{"formula": "CF₂ on the bare (101) surface of anatase TiO₂", "case": "molecularly adsorbed at 0.86 per nm²", "xc": "r²SCAN+rVV10", "remark": "at best metastable, as a reacted form is lower in r2SCAN+rVV10", "net atoms-in-molecules (Bader) charge on the adsorbate [e]": 0.22, "vacuum level shift upon adsorption [eV]": 0.40}
{"formula": "W(110) with adsorbed ZnO", "xc": "rev-vdW-DF2", "remark": "some starts fell apart, so it may be short-lived", "net QTAIM charge on the adsorbate [e]": -0.73, "ΔΦ (after minus before adsorption) at one adsorbate per 1.14 nm² [eV]": -0.10, "highest harmonic vibrational frequency of the adsorbate [cm^-1]": 698}